compound & space group & case & experiment & theory & remark & computed band gap [eV] \\
\hline
cubic Fe₃Mn & Pm-3m & - & - & LDA+SOC & doubtful & 0.0 \\
monoclinic ThCs₂I₂Br₄ & C2/m & - & - & r2SCAN+D4 & - & 4.0 \\
tetragonal SnMg₂SiN₄ & I-42m & at 2 GPa & - & DD-RSH-CAM & - & 3.4 \\
Sr3Be3SbAs2H3 & R3 & - & - & HISS+SOC & - & 2.3 \\
cubic AgMoFr₂Br₆ & Fm-3m & - & - & r2SCANh & - & 2.1 \\
tetragonal AlSnMn & P4₂/mmc & fixed MnGaAl cell & - & DFT (r2SCAN) & - & 0.0 \\
tetragonal Rb₄OBr₂ & I4/mmm & - & - & rSCAN & - & 0.9 \\
tetragonal Ag₂TiSb & P4/mmm & - & - & HISS & - & 0.0 \\
hexagonal Al₂CoSi & P6₃/mmc & - & - & rMS-RPBEl & - & 0.0 \\
tetragonal Ru₂LaSb₂ & I4/mmm & - & - & WC & - & 0.0 \\
tetragonal BiSn₃Al₂Au₄Sb₂ & I-42m & - & - & optB86b-vdW & - & 0.0 \\
Pb2CaMoO6 & C2/m & - & - & hybrid DFT (HSE06) & - & 2.3 \\
KGaSe2 & C2/c & +1.6% biaxial strain in the (001) plane & - & hybrid DFT (HSE06) & - & 3.4 \\
cubic InCu₄Ca & F-43m & +0.75% uniaxial strain parallel to [001] & - & HSE03 & - & 0.0 \\
orthorhombic ZnGa₂O₄ (zinc gallate) & Imma & - & - & hybrid DFT (HSE06) & - & 3.4 \\
orthorhombic Nb₂WHfC₄ & Pmmm & - & - & PBEsol+DMFT & - & 0.0 \\
L12 GaPt₃ & - & - & - & sX-LDA & - & 0.0 \\
Ba2CrSbSO5 & I4mm & - & - & hybrid DFT (HSE06) & - & 0.8 \\
B3N2P & Imm2 & -0.5% biaxial strain in the (100) plane & - & HSE12s & - & 1.7 \\
tetragonal GeSi₇C₈ & P-4m2 & - & - & DFT-PBEsol & - & 1.2 \\
orthorhombic S (sulfur) & C222₁ & - & S (Fddd): band gap 2.6 eV (300 K) & GLLB-SC & - & 3.1 \\
orthorhombic Ir₂WV & Cmmm & - & - & HISS+SOC & - & 0.0 \\
cubic GaY₃ & Pm-3m & - & - & hybrid DFT (HSE06) & - & 0.0 \\
ZnGeN2 & I-42d & - & ZnGeN2 (Pna21): band gap 3.2 eV & GW (G0W0 from r2SCAN) & - & 3.0 \\